compound & symmetry & case & theory & result \\
\hline
Zn6S5Se & P3m1 & +1.5% biaxial strain in the (0001) plane, other dimensions held & GGA-PBEsol & electron effective mass 0.15 m_0 \\
Sn2S3Se & P3m1 & -1.5% biaxial strain in the (11-20) plane & PET-OMat-S+D3(BJ) (machine-learned potential) & volume 22.9 Å³/atom \\
hexagonal MoSeTe & P63mc & - & PET-OMat-S+D3(BJ) (machine-learned potential) & volume 21.8 Å³/atom \\
HfZrSe2Te2 & P2/m & +2.4% uniaxial strain along [001] & vdW-DF-cx & electronic DOS in a window of about ±0.2 eV centered on the Fermi energy 0.151 states/eV per atom \\